Calculated properties

- amorphous InGaO_x (In/Ga = 2/1), O atom (of a hydroxyl; neighbours In at 2.17 Å (which has 6 O), In at 2.29 Å (5 O), In at 2.38 Å (6 O); H at 0.985 Å; 0.98 Å from the defect) at interstitial H (charge -1; as a hydroxyl; nearest metals In at 2.4 Å, Ga at 2.4 Å, In at 2.6 Å, In at 2.6 Å and In at 3.1 Å): r2SCAN (remark: such values missed their lab check; a learned potential made the glass; metals trap two of the electrons, and in HSE06 such forms are almost never as stable as charge +1; includes a lasting rearrangement of the glass) ¹⁷O quadrupole coupling constant (C_Q) -4.35 MHz, asymmetry parameter η of the electric field gradient tensor 0.61
- amorphous InGaO_x (In/Ga = 1/5), O atom (bonded to 1 In and 2 Ga; 3.25 Å from the defect) at an O vacancy (charge 0; the missing O was bonded to 3 Ga; nearest metals Ga at 1.5 Å, Ga at 1.8 Å, Ga at 2.4 Å, Ga at 2.9 Å and In at 3.6 Å): HSE06 on r²SCAN geometries (remark: such values missed their lab check; a learned potential made the glass) ¹⁷O quadrupole coupling constant (C_Q) 5.75 MHz
- amorphous GaZnO_x (Ga/Zn = 1/1), O atom (bonded to 1 Ga and 2 Zn; 3.48 Å from the defect) at an O vacancy with one H 4.0 Å away (charge -1; as H on metal; the missing O was bonded to 2 Ga and 2 Zn; the metals nearest to the vacant site are Ga at 1.3 Å, Zn at 1.8 Å, Zn at 2.1 Å, Zn at 3.2 Å and Zn at 3.4 Å): HSE06 on r²SCAN geometries (remark: such values missed their lab check; a learned potential made the glass; metals trap two of the electrons) ¹⁷O quadrupole coupling constant (C_Q) 4.43 MHz
- amorphous InGaO_x (In/Ga = 1/2), O atom (bonded to 3 Ga; 2.59 Å from the defect) at interstitial H (charge -1; as a hydroxyl; nearest metals Ga at 2.4 Å, Ga at 2.5 Å, Ga at 2.6 Å, Ga at 2.6 Å and In at 2.8 Å): LAK on r²SCAN geometries (remark: such values missed their lab check; a learned potential made the glass; metals trap two of the electrons, and in HSE06 such forms are almost never as stable as charge +1; includes a lasting rearrangement of the glass) ¹⁷O quadrupole coupling constant (C_Q) 5.26 MHz
- amorphous In-Ga-Zn oxide (In:Ga:Zn = 2:3:1), O atom (bonded to 2 In and 1 Ga; 2.69 Å from the defect) at interstitial H (charge -1; as H on metal; nearest metals Ga at 1.6 Å, In at 2.0 Å, Zn at 3.0 Å, Ga at 3.1 Å and In at 3.5 Å): r2SCAN (remark: such values missed their lab check; a learned potential made the glass; usually not the lowest form at this charge; includes a lasting rearrangement of the glass) ¹⁷O quadrupole coupling constant (C_Q) 5.50 MHz, asymmetry parameter η of the electric field gradient tensor 0.81
- amorphous Ga-Zn oxide (Ga:Zn = 2:1), O atom (bonded to 3 Ga and 1 Zn; to 2 Ga and 1 Zn without the defect; 3.12 Å from the defect) at an O vacancy (charge +2; the missing O was bonded to 2 Ga and 1 Zn; nearest metals Ga at 1.9 Å, Ga at 2.0 Å, Zn at 2.0 Å, Zn at 3.2 Å and Ga at 3.3 Å): HSE06 on r²SCAN geometries (remark: such values missed their lab check; a learned potential made the glass; includes a lasting rearrangement of the glass) ¹⁷O quadrupole coupling constant (C_Q) -2.45 MHz
- amorphous Ga2O3, O atom (bonded to 3 Ga; 2.55 Å from the defect) at an O vacancy holding one H (charge +1; as H on metal; the missing O was bonded to 3 Ga; nearest metals Ga at 1.9 Å, Ga at 2.2 Å, Ga at 2.6 Å, Ga at 2.7 Å and Ga at 2.9 Å): HSE06 on r²SCAN geometries (remark: such values missed their lab check; a learned potential made the glass) ¹⁷O quadrupole coupling constant (C_Q) 5.36 MHz
- amorphous GaZnO_x (Ga/Zn = 1/5), O atom (bonded to 1 Ga and 3 Zn at 1.84 to 2.22 Å), pristine structure from quench run 6: r²SCAN with semicore states (remark: such values missed their lab check; a learned potential made the glass) ¹⁷O quadrupole coupling constant (C_Q) 1.47 MHz
- amorphous InZnO_x (In/Zn = 5/1), O atom (bonded to 4 In; 3.23 Å from the defect) at an O vacancy (charge +2; the missing O was bonded to 2 In and 1 Zn; nearest metals Zn at 2.3 Å, In at 2.3 Å, In at 2.5 Å, Zn at 3.0 Å and Zn at 3.1 Å): r2SCAN (remark: such values missed their lab check; a learned potential made the glass) ¹⁷O quadrupole coupling constant (C_Q) -2.42 MHz, asymmetry parameter η of the electric field gradient tensor 0.77
- amorphous In-Ga-Zn oxide (In:Ga:Zn = 1:4:1), O atom (bonded to 1 In and 3 Ga; 3.75 Å from the defect) at interstitial H (charge -1; as a hydroxyl; nearest metals Ga at 2.4 Å, Ga at 2.7 Å, In at 2.8 Å, In at 3.0 Å and Ga at 3.1 Å): HSE06 on r²SCAN geometries (remark: such values missed their lab check; a learned potential made the glass; metals trap two of the electrons, and in HSE06 such forms are almost never as stable as charge +1) ¹⁷O quadrupole coupling constant (C_Q) 3.40 MHz
- amorphous GaZnO_x (Ga/Zn = 5/1), O atom (bonded to 3 Ga; 3.01 Å from the defect) at interstitial H (charge -1; as a hydroxyl; nearest metals Ga at 2.4 Å, Ga at 2.6 Å, Zn at 2.7 Å, Ga at 3.0 Å and Ga at 3.2 Å): r2SCAN (remark: such values missed their lab check; a learned potential made the glass; metals trap two of the electrons; includes a lasting rearrangement of the glass) ¹⁷O quadrupole coupling constant (C_Q) 5.04 MHz, asymmetry parameter η of the electric field gradient tensor 0.11
- amorphous InZnO_x (In/Zn = 2/1), O atom (bonded to 3 In and 1 Zn at 2.09 to 2.46 Å), pristine structure from quench run 7: LAK on r²SCAN geometries (remark: such values missed their lab check; a learned potential made the glass) ¹⁷O quadrupole coupling constant (C_Q) 2.17 MHz
- In-Ga-Zn oxide (amorphous, 5:1:6 metal atomic ratio), O atom (bonded to 2 In and 1 Zn at 1.96 to 2.11 Å), pristine structure from quench run 7: LAK on r²SCAN geometries (remark: such values missed their lab check; a learned potential made the glass; the sign means little, as η is near 1) ¹⁷O quadrupole coupling constant (C_Q) -4.70 MHz
- underdense amorphous InGaZnO4 of density 5.24 g/cm³, O atom (bonded to 1 In, 1 Ga and 2 Zn; 2.61 Å from the defect) at an O vacancy with one H 2.1 Å away (charge -1; as H on metal; the missing O was bonded to 2 Ga and 1 Zn; the metals nearest to the vacant site are Ga at 1.4 Å, Ga at 1.4 Å, Zn at 1.9 Å, Ga at 3.8 Å and In at 3.8 Å): r2SCAN (remark: such values missed their lab check; a learned potential made the glass; metals trap two of the electrons, and in HSE06 such forms are almost never as stable as charge +1) ¹⁷O quadrupole coupling constant (C_Q) 2.44 MHz, asymmetry parameter η of the electric field gradient tensor 0.29
- In-Ga-Zn oxide (amorphous, 1:3:6 metal atomic ratio), O atom (bonded to 1 In and 2 Zn; to 1 In, 1 Ga and 2 Zn without the defect; 2.79 Å from the defect) at interstitial H (charge -1; as a hydroxyl; nearest metals Zn at 2.3 Å, Zn at 2.4 Å, Ga at 2.6 Å, Zn at 2.6 Å and In at 3.0 Å): LAK on r²SCAN geometries (remark: such values missed their lab check; a learned potential made the glass; metals trap two of the electrons, and in HSE06 such forms are almost never as stable as charge +1; includes a lasting rearrangement of the glass) ¹⁷O quadrupole coupling constant (C_Q) -3.46 MHz
- amorphous In-Ga-Zn oxide (In:Ga:Zn = 10:1:1), O atom (bonded to 4 In; 2.93 Å from the defect) at an O vacancy holding one H (charge +1; as H on metal; the missing O was bonded to 2 In and 1 Ga; nearest metals In at 1.8 Å, In at 2.2 Å, Ga at 2.8 Å, In at 3.2 Å and In at 3.6 Å): HSE06 on r²SCAN geometries (remark: such values missed their lab check; a learned potential made the glass) ¹⁷O quadrupole coupling constant (C_Q) -1.89 MHz